Computed values

| compound | system | method | remark | result |
|---|---|---|---|---|
| Ga1 N1 | silicon replacing gallium next to calcium replacing gallium, charge state 0 | r²SCAN | - | net Bader charge of one nitrogen atom located 1.2 Å from the centre of the defect -1.94 e; N Bader charge (mean of 2 atoms, 2.4 Å from defect centre) -1.85 e; net Bader charge of one gallium atom located 2.7 Å from the centre of the defect 1.61 e; net Bader charge of one nitrogen atom located 2.7 Å from the centre of the defect -1.67 e; net Bader charge of one nitrogen atom located 2.8 Å from the centre of the defect -1.67 e; net Bader charge of one nitrogen atom located 3.3 Å from the centre of the defect -1.85 e |
| amorphous Si3N4 with 4.3 NH2 and 4.3 NH per nm² | N atom (in a molecule with no bond to the surface; bonded to 2 C and Si; one of 2 alike) of intact adsorbed SiMe2(NMe2)2, coverage 0.86 per nm² | r2SCAN on r2SCAN+rVV10 geometries | one small patch, and a learned potential made the glass; the surface is metastable, as it has a lower form | atoms-in-molecules (AIM) charge on N in the ground state -1.56 e; q_Bader(N) with the core hole (hole charge included) -1.34 e; increase in the adsorbate's Bader electron population with the core hole (an overestimate of the charge transfer) 0.05 |